Crystal, Symmetry, Functional, Distance from Si to its farthest first-shell neighbor [Å]
Co4 Ni1 Si10, #71, r2SCAN, 2.683